Simulation summary

When Pd adatom defect on a suspended 1T-SnSe2 monolayer is calculated with hybrid DFT (HSE06) (remark: such sites, shapes and spins missed their lab check), the z(Pd) − z(outer atomic plane), charge state q = +1 is 0.22 Å, the atomic charge of Pd by Bader partitioning, total charge +1 is 0.00 e, the net magnetic moment from spin at q = 0 is 0.0 μ_B, the nearest-neighbour Pd–Se distance in charge state 0 is 2.46 Å, the z(Pd) − z(outer atomic plane), charge state q = 0 is 0.23 Å and the atomic charge of Pd by Bader partitioning, total charge 0 is -0.11 e.